Simulation summary

HSE06 (relaxed in HSE06) run on O-O dimer formed by self-trapped holes (peroxide, defect charge +2) in an amorphous oxide with cation ratio In:Ga:Zn = 1:2:1 (remark: a learned potential made the glass; not checked against measurements, and a related check on crystals missed) finished: standard deviation over sites at the top of the valence band of the effective correlation energy U = 0.24 eV
HSE06 (relaxed in HSE06) run on O-O dimer formed by self-trapped holes (peroxide, defect charge +2) in an amorphous oxide with cation ratio In:Ga:Zn = 1:4:1 (remark: a learned potential made the glass; not checked against measurements, and a related check on crystals missed) finished: standard deviation over sites at the top of the valence band of the effective correlation energy U = 0.43 eV
HSE06 (relaxed in HSE06) run on peroxide defect formed by hole self-trapping (charge state +2) in low-density a-InGaZnO4 (4.75 g/cm³) (remark: a learned potential made the glass; not checked against measurements, and a related check on crystals missed) finished: standard deviation over sites at the top of the valence band of the effective correlation energy U = 0.49 eV